Relaxed structures from a DFT study of Si on Hf's site near the interface of HfO2 on Si(001)

They can include metastable forms and reference structures, such as a clean host or a free molecule. Learned potentials proposed many of the starting structures, and made any amorphous part.

A periodic cell (H4Hf38O90Si105), relaxed in r2SCAN:
237
Lattice="10.8885 0 0 0 10.8885 0 -0.3885 -0.5417 31.6355" pbc="T T T"
O 1.199 4.205 0.247
O 1.355 9.476 0.176
Si 5.349 10.424 0.306
O 6.139 1.006 0.414
Si 7.164 8.702 0.436
Si 0.121 10.555 0.361
Si 2.383 3.104 0.575
Si 0.067 5.333 0.628
Si 5.836 5.124 0.745
Si 2.443 8.39 0.748
Si 7.625 3.519 0.812
Si 9.196 9.564 1.584
Si 1.152 1.407 1.703
Si 6.742 1.675 1.863
Si 3.962 4.206 1.909
Si 9.405 4.311 2.021
Si 1.179 6.889 1.959
Si 6.605 6.966 1.959
Si 3.928 9.669 2.007
Si 8.009 0.097 3.092
Si 10.562 8.261 3.135
Si 2.484 0.163 3.221
Si 10.706 2.741 3.184
Si 5.204 2.771 3.271
Si 2.582 5.545 3.273
Si 8.029 5.668 3.338
Si 5.218 8.24 3.338
Si 1.094 9.618 4.507
Si 6.652 9.651 4.548
Si 3.858 1.445 4.639
Si 9.326 1.42 4.554
Si 1.192 4.129 4.554
Si 6.613 4.187 4.57
Si 3.858 6.895 4.682
Si 9.375 6.961 4.688
Si 5.262 0.074 5.933
Si 10.669 0.069 5.932
Si 7.969 2.796 5.914
Si 10.737 5.511 5.936
Si 2.452 8.269 5.938
Si 2.519 2.812 5.981
Si 5.25 5.513 5.976
Si 7.973 8.309 5.974
Si 1.148 1.428 7.293
Si 6.611 1.437 7.307
Si 9.347 4.149 7.269
Si 3.891 4.155 7.346
Si 1.166 6.87 7.336
Si 6.621 6.901 7.296
Si 3.877 9.597 7.272
Si 9.332 9.621 7.348
Si 2.525 0.066 8.628
Si 10.687 2.79 8.649
Si 7.992 5.52 8.62
Si 5.224 8.225 8.644
Si 7.958 0.077 8.696
Si 5.252 2.777 8.687
Si 2.531 5.513 8.706
Si 10.677 8.223 8.688
Si 3.862 1.4 10.024
Si 9.343 1.439 10.027
Si 1.156 4.122 10.043
Si 6.644 4.169 9.988
Si 9.327 6.836 10.042
Si 1.194 9.584 10.001
Si 6.572 9.572 10.028
Si 3.916 6.863 10.051
Si 10.733 0.066 11.347
Si 5.197 0.032 11.393
Si 2.514 2.749 11.408
Si 7.996 2.828 11.357
Si 5.283 5.473 11.387
Si 10.696 5.479 11.416
Si 2.537 8.225 11.378
Si 7.911 8.162 11.373
Si 6.562 1.492 12.629
Si 9.334 9.558 12.594
Si 3.919 4.098 12.731
Si 1.223 6.83 12.735
Si 1.169 1.387 12.806
Si 9.345 4.122 12.808
Si 6.598 6.793 12.823
Si 3.857 9.546 12.804
Si 7.966 0.107 13.813
Si 10.661 8.195 13.964
Si 5.246 2.747 14.135
Si 2.631 5.47 14.108
Si 2.511 0.022 14.202
Si -0.151 2.78 14.185
Si 7.971 5.422 14.215
Si 5.186 8.137 14.157
Si 6.664 9.642 15.145
Si 9.22 1.365 15.32
Si 9.451 6.801 15.423
Si 1.096 9.456 15.435
Si 1.302 4.134 15.523
Si 3.945 1.344 15.565
Si 6.579 4.057 15.61
Si 3.906 6.766 15.666
Si 8.072 8.364 16.422
Si 10.291 -0.27 16.556
Si 5.533 0.016 16.747
Si 0.324 5.894 16.729
Si 1.959 7.657 16.674
Si 7.656 2.326 16.804
Si 2.897 2.989 16.9
Si 5.138 5.223 17.116
O 9.139 9.505 17.186
O 6.603 1.146 17.34
O 6.915 7.66 17.282
O 4.024 4.034 17.597
O 4.981 9.907 17.94
O 10.56 0.411 18.029
H 8.344 2.874 18
H 2.124 8.095 18.076
O -0.009 5.399 18.231
O 2.351 2.329 18.298
O 5.759 5.744 18.543
Hf 5.999 7.958 19.052
Hf 9.217 10.174 19.315
Hf 0.996 1.337 19.443
O 7.761 8.877 19.373
O 3.921 7.851 19.542
O 1.677 10.249 19.493
Hf 3.677 9.945 19.67
O 10.564 2.772 19.769
O 8.579 6.072 19.822
O 8.069 0.84 19.879
O 4.287 1.027 19.928
O 5.964 2.963 20.009
Hf 10.12 4.783 19.954
Hf 3.913 3.141 20.135
O 10.159 8.668 20.243
O 2.474 4.519 20.445
Hf 6.846 4.914 20.44
O 8.502 3.706 20.64
O 5.526 9.695 20.572
Hf 6.219 0.922 20.734
O 10.485 0.311 20.785
O 6.552 7.099 20.787
O 4.82 5.016 21.008
O 2.065 1.916 21.052
Hf 3.313 6.554 21.082
Hf 8.464 7.765 21.183
Hf 9.215 1.951 21.372
Hf 0.848 9.485 21.444
O 0.358 5.166 21.534
O 1.509 7.553 21.534
O 2.926 10.003 21.596
O 7.757 9.707 21.826
O 7.328 1.878 22.177
O 4.004 2.865 22.183
Hf 1.693 3.724 22.284
O 4.423 7.589 22.267
O 9.15 6.199 22.415
O 6.91 4.842 22.483
O 5.258 0.438 22.577
O -0.213 2.735 22.565
Hf 3.24 0.803 22.672
Hf 5.776 8.976 22.656
O 10.168 8.575 22.784
O 3.015 5.408 22.878
Hf 0.173 6.636 22.981
Hf 5.003 4.495 23.158
O 0.982 -0.386 23.259
O 7.457 7.828 23.288
O 9.183 0.722 23.485
O 2.064 2.147 23.667
Hf 8.652 9.656 23.715
Hf 7.872 5.859 24.045
Hf 0.229 1.382 24.081
Hf 6.838 1.39 24.102
O 0.892 4.92 24.071
O 6.726 10.259 24.237
O 5.883 3.129 24.344
O 1.625 7.63 24.292
O 3.285 -0.346 24.386
O 5.783 5.89 24.515
O 4.967 8.495 24.634
O 9.954 6.482 24.84
O 3.66 4.202 24.945
Hf 2.631 5.951 24.922
Hf 1.658 9.484 25.196
O 8.551 4.225 25.342
O 5.148 1.19 25.503
O 0.289 2.736 25.573
O 8.854 9.419 25.701
O 0.792 0.311 25.772
Hf 10.547 4.656 25.794
Hf 4.751 10.171 25.807
O 7.876 1.315 25.9
O 7.708 6.863 25.887
Hf 5.753 7.251 26.026
Hf 4.442 2.919 26.153
O 3.775 6.715 26.439
O 1.491 5.583 26.553
Hf 9.489 7.61 26.573
O 0.379 8.619 26.663
O 6.296 9.187 26.732
O 3.074 9.368 26.69
Hf 7.884 3.017 27.033
O 5.98 3.855 27.008
O 2.744 2.547 27.313
Hf 0.516 1.648 27.374
Hf 7.961 10.38 27.396
O 9.857 3.226 27.459
O 10.01 5.835 27.55
O 9.881 0.324 27.795
O 4.53 0.195 27.947
Hf 2.532 6.528 28.11
O 6.28 6.772 28.177
O 9.032 8.746 28.22
O 7.241 1.267 28.339
O 1.516 0.085 28.516
O 3.857 5.052 28.537
Hf -0.015 9.601 28.67
Hf 3.151 9.771 28.742
O 7.849 4.14 28.82
Hf 5.938 4.756 28.945
O 1.686 8.294 28.941
O 4.369 8.101 28.997
O 0.73 2.833 29.063
Hf 2.728 3.406 29.146
Hf 10.359 4.514 29.059
O 6.623 9.678 29.132
O 4.935 2.724 29.23
O 1.432 5.21 29.214
Si 6.024 8.112 29.15
Hf 5.633 0.867 29.423
O 6.696 7.538 30.545
O 4.217 10.295 30.507
O 10.222 10.26 30.457
O 2.772 2.288 30.821
O 5.359 4.985 30.814
O 9.868 5.197 30.857
H 7.503 2.511 31.041
H 2.762 7.19 31.247

A periodic cell (H4Hf38O90Si105), relaxed in HSE06:
237
Lattice="10.8885 0 0 0 10.8885 0 -0.3885 -0.5417 31.6355" pbc="T T T"
O 1.321 9.367 0.136
O 1.13 4.139 0.317
O 6.463 9.75 0.418
Si 0.159 10.508 0.374
Si 7.497 8.494 0.457
Si 2.365 3.094 0.598
Si 5.265 10.837 0.571
Si 5.809 5.028 0.738
Si 10.846 5.227 0.664
Si 2.374 8.266 0.737
Si 7.415 3.238 0.787
Si 1.186 1.342 1.711
Si 9.309 9.517 1.668
Si 6.47 1.455 1.936
Si 3.938 4.174 1.944
Si 6.643 6.84 1.94
Si 9.264 4.097 1.956
Si 1.104 6.792 1.99
Si 3.842 9.574 1.964
Si 7.98 0.033 3.102
Si 2.476 0.075 3.245
Si 10.682 2.652 3.162
Si 10.589 8.206 3.208
Si 2.554 5.499 3.295
Si 8.012 5.532 3.33
Si 5.228 8.181 3.264
Si 5.168 2.767 3.35
Si 1.159 4.06 4.541
Si 6.638 9.57 4.533
Si 9.309 1.348 4.552
Si 6.594 4.139 4.625
Si 1.099 9.566 4.56
Si 3.831 1.382 4.66
Si 3.871 6.859 4.657
Si 9.35 6.865 4.674
Si 5.26 0.011 5.925
Si 10.647 0.014 5.948
Si 7.968 2.734 5.923
Si 10.727 5.447 5.934
Si 2.474 8.217 5.946
Si 2.484 2.751 5.982
Si 5.23 5.481 5.991
Si 7.951 8.225 5.959
Si 1.125 1.376 7.304
Si 6.606 1.375 7.301
Si 3.867 4.104 7.336
Si 9.339 4.096 7.273
Si 1.167 6.814 7.323
Si 6.603 6.854 7.31
Si 3.88 9.551 7.28
Si 9.31 9.551 7.337
Si 2.52 0.022 8.624
Si 7.985 5.472 8.616
Si 7.951 0.019 8.69
Si 5.243 2.729 8.668
Si 10.677 2.746 8.656
Si 2.523 5.465 8.703
Si 5.221 8.188 8.655
Si 10.675 8.171 8.671
Si 3.857 1.36 10.013
Si 9.332 1.392 10.019
Si 1.149 4.082 10.041
Si 6.633 4.123 9.975
Si 3.907 6.821 10.044
Si 9.324 6.793 10.029
Si 1.186 9.54 9.988
Si 6.568 9.534 10.031
Si 10.731 0.028 11.333
Si 7.99 2.791 11.344
Si 5.194 0.002 11.386
Si 2.513 2.711 11.393
Si 5.28 5.436 11.373
Si 10.693 5.445 11.407
Si 7.913 8.124 11.359
Si 2.533 8.19 11.366
Si 6.558 1.463 12.619
Si 9.331 9.524 12.577
Si 3.914 4.065 12.712
Si 1.219 6.801 12.721
Si 1.168 1.353 12.788
Si 9.342 4.09 12.792
Si 6.599 6.761 12.803
Si 3.854 9.517 12.79
Si 7.967 0.078 13.793
Si 10.663 8.173 13.946
Si 5.246 2.728 14.118
Si 2.63 5.444 14.083
Si 5.192 8.112 14.136
Si 2.515 -0.001 14.186
Si -0.147 2.754 14.161
Si 7.973 5.401 14.195
Si 6.664 9.621 15.131
Si 9.225 1.34 15.29
Si 9.45 6.788 15.401
Si 1.097 9.435 15.414
Si 3.946 1.331 15.545
Si 1.303 4.115 15.498
Si 6.576 4.046 15.586
Si 3.907 6.74 15.631
Si 8.088 8.365 16.41
Si 10.303 -0.278 16.543
Si 1.963 7.631 16.638
Si 5.537 0.011 16.725
Si 0.322 5.878 16.698
Si 7.662 2.314 16.759
Si 2.904 2.986 16.876
Si 5.14 5.22 17.095
O 9.153 9.504 17.178
O 6.613 1.139 17.3
O 6.942 7.677 17.291
O 4.027 4.033 17.564
O 4.99 9.925 17.937
O 10.58 0.412 18.011
H 8.355 2.856 17.953
H 2.148 8.061 18.041
O -0.021 5.4 18.2
O 2.348 2.336 18.269
O 5.751 5.757 18.519
Hf 6.007 7.987 19.04
Hf 9.23 10.202 19.302
Hf 1.009 1.365 19.434
O 7.765 8.915 19.382
O 3.932 7.894 19.545
O 1.695 10.283 19.501
Hf 3.698 9.989 19.678
O 10.577 2.799 19.772
O 8.598 6.104 19.839
O 8.087 0.865 19.888
O 4.31 1.067 19.934
Hf 10.132 4.814 19.942
O 5.974 2.997 20.036
Hf 3.929 3.179 20.164
O 10.156 8.713 20.26
Hf 6.86 4.947 20.449
O 2.493 4.566 20.459
O 8.519 3.74 20.639
O 5.535 9.737 20.579
Hf 6.237 0.952 20.745
O 10.504 0.346 20.769
O 6.561 7.116 20.759
O 2.089 1.968 21.039
O 4.835 5.055 21.021
Hf 3.336 6.603 21.09
Hf 8.454 7.809 21.179
Hf 9.237 1.982 21.368
Hf 0.862 9.532 21.449
O 0.358 5.215 21.53
O 1.524 7.601 21.541
O 2.943 10.05 21.599
O 7.736 9.752 21.843
O 7.35 1.912 22.183
O 4.013 2.914 22.204
Hf 1.698 3.775 22.283
O 4.445 7.64 22.272
O 9.156 6.272 22.429
O 6.92 4.903 22.495
O 5.262 0.481 22.585
O -0.195 2.773 22.564
Hf 3.237 0.847 22.682
Hf 5.77 9.046 22.679
O 10.188 8.644 22.797
O 3.036 5.463 22.886
Hf 0.178 6.695 22.977
Hf 5.018 4.557 23.172
O 1.042 -0.326 23.261
O 7.454 7.889 23.293
O 9.235 0.74 23.444
O 2.07 2.2 23.662
Hf 8.654 9.704 23.715
Hf 0.248 1.421 24.08
Hf 6.833 1.463 24.102
O 0.91 4.985 24.06
Hf 7.872 5.932 24.055
O 1.641 7.695 24.302
O 6.733 10.329 24.264
O 3.322 -0.288 24.416
O 5.897 3.204 24.367
O 5.789 5.96 24.535
O 4.98 8.554 24.665
O 9.969 6.538 24.838
Hf 2.648 6.015 24.913
O 3.671 4.266 24.959
Hf 1.716 9.54 25.224
O 8.568 4.3 25.316
O 5.167 1.279 25.53
O 0.304 2.777 25.573
O 8.907 9.473 25.702
O 0.818 0.349 25.777
O 7.925 1.425 25.835
Hf 10.555 4.698 25.776
Hf 4.814 10.248 25.82
O 7.721 6.928 25.909
Hf 5.766 7.322 26.065
Hf 4.453 3.003 26.182
O 1.486 5.613 26.523
O 3.754 6.796 26.468
Hf 9.529 7.665 26.567
O 0.454 8.634 26.702
O 6.34 9.259 26.741
O 3.141 9.456 26.749
Hf 7.881 3.108 26.991
O 5.983 3.99 27.001
O 2.735 2.629 27.323
Hf 8.034 -0.455 27.408
Hf 0.552 1.707 27.376
O 9.849 3.268 27.435
O 10.019 5.878 27.53
O 9.944 0.361 27.817
O 4.604 0.261 27.941
Hf 2.431 6.557 28.08
O 6.222 6.918 28.221
O 9.111 8.793 28.214
O 7.328 1.384 28.257
O 1.576 0.148 28.553
O 3.818 5.177 28.595
Hf 0.054 9.653 28.689
O 7.859 4.25 28.793
Hf 3.244 9.859 28.772
Hf 5.937 4.876 28.941
Hf 10.282 4.542 29.048
O 1.804 8.364 28.954
O 4.93 2.838 29.135
O 0.706 2.895 29.056
O 6.81 9.801 29.13
Hf 2.695 3.499 29.158
O 1.365 5.261 29.202
Hf 5.706 1.029 29.341
Si 6.189 8.254 29.266
O 4.562 8.418 29.333
O 7.031 7.533 30.508
O 10.265 10.268 30.479
O 4.454 -0.049 30.693
O 2.756 2.41 30.827
O 5.399 4.971 30.826
O 9.829 5.144 30.882
H 7.301 2.295 30.978
H 2.692 7.038 31.257

A periodic cell (H4Hf38O90Si105), relaxed in HSE06:
237
Lattice="10.8885 0 0 0 10.8885 0 -0.3885 -0.5417 31.6355" pbc="T T T"
O 1.358 9.409 0.181
O 1.19 4.127 0.317
O 6.491 9.558 0.273
Si 0.166 10.513 0.412
Si 7.722 8.511 0.492
Si 5.313 10.66 0.495
Si 2.422 3.079 0.592
Si 7.463 3.188 0.724
Si 5.878 5.002 0.667
Si -0.005 5.189 0.665
Si 2.377 8.252 0.736
Si 1.236 1.335 1.71
Si 6.497 1.376 1.835
Si 9.384 9.552 1.795
Si 9.301 4.042 1.934
Si 4.005 4.167 1.912
Si 6.749 6.806 1.866
Si 1.126 6.766 1.989
Si 3.894 9.503 1.962
Si 7.999 0.046 3.132
Si 2.531 0.039 3.223
Si 10.727 2.629 3.161
Si 5.313 8.124 3.226
Si 5.218 2.709 3.284
Si 2.606 5.479 3.273
Si 8.058 5.486 3.304
Si 10.646 8.173 3.254
Si 1.205 4.044 4.528
Si 6.672 9.54 4.528
Si 9.349 1.344 4.564
Si 3.877 1.356 4.632
Si 6.633 4.088 4.587
Si 3.933 6.828 4.633
Si 1.162 9.542 4.569
Si 9.378 6.822 4.674
Si 5.292 -0.016 5.914
Si 10.687 -0.013 5.942
Si 8.005 2.72 5.926
Si 10.767 5.419 5.932
Si 2.539 8.188 5.938
Si 2.525 2.723 5.961
Si 5.272 5.433 5.965
Si 7.985 8.194 5.954
Si 6.64 1.349 7.292
Si 1.161 1.355 7.293
Si 3.902 4.074 7.323
Si 9.375 4.078 7.276
Si 1.211 6.792 7.311
Si 6.633 6.819 7.296
Si 3.919 9.53 7.281
Si 9.346 9.523 7.329
Si 2.549 -0.001 8.618
Si 8.016 5.452 8.614
Si 5.255 8.158 8.648
Si 7.983 -0.008 8.682
Si 5.274 2.701 8.66
Si 10.71 2.721 8.652
Si 2.557 5.436 8.693
Si 10.712 8.145 8.662
Si 3.884 1.338 10.008
Si 9.359 1.369 10.013
Si 1.177 4.061 10.037
Si 6.659 4.1 9.968
Si 3.933 6.797 10.038
Si 9.354 6.774 10.024
Si 1.212 9.52 9.982
Si 6.597 9.509 10.026
Si -0.135 0.006 11.331
Si 8.012 2.767 11.339
Si 5.218 -0.023 11.381
Si 2.538 2.688 11.39
Si 5.303 5.412 11.368
Si 10.716 5.424 11.403
Si 7.941 8.103 11.357
Si 2.557 8.169 11.36
Si 6.576 1.443 12.617
Si 9.35 9.508 12.577
Si 3.934 4.045 12.711
Si 1.237 6.786 12.716
Si 1.188 1.333 12.786
Si 9.358 4.07 12.788
Si 6.619 6.742 12.798
Si 3.872 9.498 12.787
Si 7.981 0.057 13.794
Si 10.681 8.159 13.946
Si 5.262 2.707 14.12
Si 2.643 5.426 14.075
Si 5.209 8.091 14.131
Si 2.53 -0.022 14.188
Si -0.133 2.733 14.156
Si 7.987 5.381 14.194
Si 6.671 9.605 15.133
Si 9.237 1.323 15.289
Si 9.46 6.777 15.395
Si 1.105 9.423 15.423
Si 3.955 1.315 15.549
Si 1.309 4.104 15.489
Si 6.584 4.033 15.591
Si 3.915 6.723 15.623
Si 8.093 8.347 16.413
Si 1.973 7.614 16.637
Si 10.303 10.593 16.555
Si 5.544 -0.006 16.733
Si 0.326 5.865 16.693
Si 7.673 2.299 16.757
Si 2.899 2.973 16.87
Si 5.134 5.206 17.096
O 9.151 9.487 17.185
O 6.626 1.121 17.298
O 6.944 7.647 17.283
O 4.019 4.021 17.558
O 10.561 0.404 18.022
H 8.368 2.837 17.951
H 2.172 8.036 18.041
O 5 9.91 17.951
O -0.037 5.395 18.193
O 2.312 2.333 18.252
O 5.723 5.756 18.524
Hf 5.989 7.979 19.019
Hf 9.196 10.215 19.315
Hf 0.987 1.38 19.436
O 7.733 8.921 19.367
O 1.686 10.298 19.514
O 3.926 7.911 19.568
Hf 3.69 10.008 19.698
O 10.55 2.81 19.767
O 8.574 6.114 19.84
O 8.051 0.886 19.892
O 4.293 1.091 19.921
Hf 10.107 4.825 19.937
O 5.951 3.021 20.042
Hf 3.908 3.201 20.196
O 10.132 8.725 20.265
O 2.478 4.592 20.474
Hf 6.832 4.956 20.474
O 8.494 3.757 20.646
O 5.519 9.781 20.611
O 10.478 0.361 20.766
Hf 6.207 0.983 20.752
O 6.534 7.122 20.752
O 2.071 1.996 21.04
O 4.815 5.069 21.06
Hf 3.343 6.629 21.129
Hf 8.424 7.814 21.172
Hf 9.21 1.997 21.371
Hf 0.85 9.554 21.447
O 0.332 5.257 21.516
O 1.523 7.625 21.565
O 2.933 10.078 21.615
O 7.747 9.772 21.812
O 7.31 1.941 22.194
O 4.006 2.918 22.228
Hf 1.66 3.814 22.284
O 4.438 7.687 22.296
O 9.13 6.302 22.439
O -0.23 2.821 22.545
O 6.894 4.898 22.525
O 5.221 0.515 22.627
Hf 3.183 0.88 22.71
Hf 5.756 9.105 22.687
O 10.2 8.671 22.808
O 3.022 5.467 22.925
Hf 0.166 6.722 22.979
O 1.022 -0.267 23.234
Hf 4.988 4.555 23.238
O 7.432 7.928 23.286
O 9.224 0.786 23.401
O 2.022 2.259 23.66
Hf 8.654 9.75 23.674
Hf 0.209 1.473 24.07
Hf 6.776 1.499 24.097
O 0.867 5.005 24.055
Hf 7.828 5.959 24.051
O 6.768 10.378 24.235
O 1.597 7.704 24.344
O 5.898 3.236 24.444
O 3.229 -0.194 24.477
O 5.744 6.044 24.508
O 4.935 8.667 24.663
O 9.929 6.568 24.838
Hf 2.628 6.008 24.966
O 3.667 4.262 25.054
Hf 1.6 9.564 25.235
O 8.545 4.362 25.341
O 0.224 2.804 25.575
O 5.159 1.326 25.695
O 8.883 9.507 25.669
O 0.7 0.384 25.767
O 7.947 1.469 25.812
Hf 10.561 4.735 25.793
O 7.654 6.967 25.906
Hf 4.647 10.31 25.906
Hf 5.719 7.446 26.018
Hf 4.426 3.054 26.387
O 3.803 6.79 26.446
O 1.472 5.635 26.545
Hf 9.487 7.653 26.506
O 0.273 8.748 26.7
O 2.966 9.423 26.735
O 6.312 9.379 26.699
Hf 7.841 3.235 27.02
O 5.992 4.178 27.023
Hf 7.945 -0.198 27.141
O 2.564 2.589 27.275
Hf 0.495 1.726 27.374
O 9.828 3.327 27.476
O 10.005 5.928 27.535
O 9.797 0.359 27.806
O 4.498 0.039 27.977
O 7.151 1.505 28.147
Hf 2.57 6.626 28.183
O 8.817 8.609 28.276
O 6.509 7.147 28.405
O 3.878 5.055 28.501
O 1.439 0.098 28.561
Hf -0.055 9.677 28.718
O 4.699 2.617 28.819
O 7.814 4.35 28.783
Hf 3.11 9.666 28.838
Hf 5.999 5.177 28.874
O 3.922 7.921 28.944
O 1.45 8.335 28.973
O 0.683 2.879 29.09
Hf 2.692 3.44 29.135
Hf 10.397 4.602 29.06
Si 7.378 8.374 29.125
O 6.933 9.95 29.137
Hf 5.608 0.929 29.275
O 1.45 5.252 29.253
O 10.161 10.215 30.536
O 4.395 -0.304 30.62
O 7.777 7.712 30.567
O 5.447 4.922 30.742
O 2.81 2.362 30.822
H 7.351 2.277 30.912
O 9.862 5.116 30.888
H 2.662 7.04 31.229

A periodic cell (H4Hf38O90Si105, charge -1, net moment 1 μB), relaxed in HSE06:
237
Lattice="10.8885 0 0 0 10.8885 0 -0.3885 -0.5417 31.6355" pbc="T T T"
O 1.324 9.364 0.142
O 1.132 4.138 0.321
O 6.467 9.752 0.421
Si 0.162 10.505 0.382
Si 7.498 8.493 0.468
Si 2.366 3.094 0.608
Si 5.272 10.841 0.586
Si 5.812 5.027 0.749
Si 10.847 5.226 0.672
Si 7.417 3.236 0.803
Si 2.377 8.266 0.753
Si 1.188 1.34 1.723
Si 9.312 9.516 1.681
Si 6.474 1.455 1.957
Si 9.268 4.097 1.97
Si 3.94 4.171 1.956
Si 1.106 6.79 2.003
Si 6.644 6.84 1.953
Si 3.846 9.576 1.978
Si 7.984 0.031 3.121
Si 10.685 2.651 3.178
Si 10.592 8.205 3.224
Si 2.479 0.075 3.262
Si 2.557 5.497 3.311
Si 8.014 5.532 3.347
Si 5.231 8.181 3.281
Si 5.169 2.767 3.37
Si 9.313 1.346 4.572
Si 1.163 4.058 4.562
Si 6.596 4.139 4.645
Si 1.101 9.565 4.58
Si 6.641 9.569 4.554
Si 3.832 1.382 4.681
Si 3.874 6.857 4.676
Si 9.352 6.864 4.694
Si 5.263 0.01 5.945
Si 7.971 2.733 5.943
Si 10.65 0.013 5.97
Si 2.485 2.75 6.005
Si 10.73 5.446 5.955
Si 5.234 5.481 6.013
Si 2.478 8.216 5.966
Si 7.954 8.224 5.981
Si 1.127 1.373 7.33
Si 6.61 1.373 7.323
Si 9.343 4.094 7.296
Si 1.171 6.812 7.346
Si 6.608 6.853 7.336
Si 3.884 9.548 7.303
Si 3.87 4.103 7.359
Si 9.313 9.551 7.361
Si 2.522 0.018 8.644
Si 7.992 5.472 8.636
Si 7.953 0.019 8.71
Si 5.247 2.727 8.686
Si 10.678 2.744 8.679
Si 2.526 5.464 8.723
Si 5.225 8.187 8.677
Si 10.679 8.169 8.69
Si 3.86 1.357 10.03
Si 9.332 1.39 10.042
Si 6.638 4.124 9.992
Si 1.189 9.536 10.01
Si 1.152 4.082 10.062
Si 3.91 6.819 10.066
Si 9.332 6.791 10.051
Si 6.57 9.535 10.054
Si 10.732 0.025 11.343
Si 5.196 0.004 11.396
Si 2.517 2.708 11.402
Si 7.991 2.792 11.356
Si 5.285 5.433 11.383
Si 10.702 5.447 11.421
Si 7.919 8.124 11.367
Si 2.535 8.186 11.381
Si 6.554 1.468 12.629
Si 9.335 9.521 12.588
Si 3.923 4.056 12.72
Si 1.233 6.791 12.742
Si 1.171 1.35 12.795
Si 9.348 4.09 12.801
Si 6.605 6.759 12.809
Si 3.857 9.517 12.8
Si 7.968 0.079 13.775
Si 10.668 8.168 13.932
Si 5.246 2.724 14.118
Si 2.645 5.433 14.079
Si 5.197 8.108 14.131
Si 2.515 -0.001 14.185
Si -0.14 2.752 14.159
Si 7.978 5.401 14.192
Si 6.663 9.63 15.119
Si 9.22 1.34 15.276
Si 9.458 6.792 15.39
Si 1.093 9.434 15.401
Si 3.948 1.328 15.549
Si 1.311 4.117 15.498
Si 6.577 4.045 15.579
Si 3.916 6.731 15.626
Si 8.094 8.371 16.383
Si 10.302 -0.275 16.516
Si 1.967 7.63 16.612
Si 5.543 0.012 16.716
Si 7.662 2.311 16.74
Si 0.328 5.885 16.677
Si 2.914 2.992 16.872
Si 5.149 5.218 17.086
O 9.153 9.51 17.172
O 6.615 1.138 17.306
O 6.962 7.682 17.29
O 4.039 4.032 17.587
H 8.36 2.854 17.933
O 5.003 9.924 17.944
O 10.587 0.416 17.994
H 2.16 8.067 18.014
O -0.024 5.408 18.187
O 2.368 2.35 18.287
O 5.766 5.76 18.515
Hf 6.011 7.992 19.017
Hf 9.23 10.205 19.276
Hf 1.005 1.364 19.411
O 7.76 8.926 19.387
O 3.934 7.896 19.544
O 1.696 10.287 19.498
Hf 3.698 9.987 19.666
O 10.578 2.803 19.764
O 8.599 6.116 19.839
O 8.085 0.863 19.883
O 4.3 1.07 19.943
Hf 10.131 4.821 19.917
O 5.962 3 20.032
Hf 3.914 3.183 20.12
O 10.152 8.721 20.248
O 2.483 4.572 20.448
Hf 6.851 4.96 20.428
O 8.51 3.745 20.609
O 5.525 9.747 20.587
Hf 6.233 0.964 20.735
O 10.502 0.351 20.758
O 6.557 7.128 20.754
O 2.077 1.969 21.029
O 4.826 5.064 21.003
Hf 3.33 6.605 21.076
Hf 8.452 7.815 21.17
Hf 9.235 1.992 21.343
Hf 0.855 9.536 21.437
O 0.348 5.213 21.52
O 1.514 7.603 21.534
O 2.935 10.056 21.596
O 7.723 9.752 21.85
O 7.355 1.921 22.172
O 3.995 2.929 22.183
Hf 1.695 3.772 22.266
O 4.437 7.636 22.269
O 9.147 6.271 22.428
O 6.91 4.908 22.482
O 5.267 0.507 22.583
O -0.202 2.77 22.558
Hf 3.243 0.861 22.657
Hf 5.766 9.041 22.667
O 10.17 8.638 22.783
O 3.027 5.465 22.876
Hf 0.169 6.692 22.967
Hf 5.008 4.557 23.153
O 1.018 -0.342 23.265
O 7.443 7.886 23.296
O 9.22 0.739 23.456
O 2.065 2.193 23.65
Hf 8.645 9.702 23.712
Hf 7.861 5.931 24.047
Hf 0.24 1.417 24.071
Hf 6.83 1.463 24.086
O 0.902 4.983 24.053
O 5.889 3.201 24.349
O 1.633 7.693 24.295
O 6.717 10.328 24.263
O 3.32 -0.289 24.395
O 5.78 5.955 24.532
O 4.973 8.546 24.661
O 9.962 6.536 24.835
O 3.662 4.264 24.947
Hf 2.64 6.013 24.903
Hf 1.712 9.544 25.206
O 8.56 4.296 25.313
O 5.158 1.28 25.521
O 0.296 2.775 25.566
O 8.894 9.469 25.701
O 0.821 0.352 25.773
O 7.908 1.421 25.837
Hf 10.546 4.696 25.77
Hf 4.815 10.246 25.801
O 7.714 6.923 25.908
Hf 5.759 7.318 26.061
Hf 4.445 3.002 26.17
O 1.48 5.607 26.516
O 3.747 6.789 26.464
Hf 9.525 7.663 26.561
O 0.448 8.636 26.689
O 6.331 9.257 26.737
O 3.141 9.458 26.737
Hf 7.874 3.102 26.989
O 5.974 3.981 27
O 2.733 2.63 27.321
Hf 8.025 -0.459 27.409
Hf 0.546 1.704 27.37
O 9.843 3.264 27.431
O 10.014 5.875 27.527
O 9.941 0.358 27.813
O 4.603 0.262 27.942
Hf 2.424 6.549 28.074
O 6.214 6.915 28.225
O 9.11 8.789 28.212
O 7.327 1.38 28.264
O 1.574 0.145 28.548
O 3.812 5.175 28.6
Hf 0.05 9.651 28.687
O 7.854 4.248 28.791
Hf 3.242 9.854 28.754
Hf 5.93 4.87 28.946
O 1.8 8.358 28.941
Hf 10.275 4.538 29.047
O 4.926 2.839 29.144
O 0.701 2.89 29.052
O 6.81 9.793 29.127
Hf 2.69 3.494 29.161
O 1.358 5.255 29.197
Hf 5.701 1.029 29.347
Si 6.186 8.249 29.273
O 4.559 8.424 29.337
O 7.027 7.532 30.515
O 10.272 10.259 30.481
O 4.468 -0.04 30.706
O 2.75 2.411 30.829
O 5.407 4.967 30.832
O 9.832 5.135 30.883
H 7.295 2.288 30.993
H 2.691 7.039 31.268
